{"formula": "Sc6Sn2O", "case": "(0001) film, about 10 Å thick (on the ordered crystal's own axes), with Ga for the outermost Sc", "xc": "HSE12s", "work function φ [eV]": 3.88}
{"formula": "inverse Heusler Mn₂CoGa(1 1 0) slab", "case": "film thickness 6.0 Å", "xc": "N12", "remark": "doubtful", "work function φ [eV]": 4.37}
{"formula": "CoMnS₃(0 1 0) slab", "sg": "P2₁/m", "case": "film thickness 6.5 Å", "xc": "DFT (PBEsol)", "remark": "doubtful", "work function φ [eV]": 5.30}
{"formula": "Fe₅Co₆Si(0 0 1) slab", "sg": "Immm", "case": "film thickness 5.9 Å", "xc": "HSE12s", "remark": "doubtful", "work function φ [eV]": 4.88}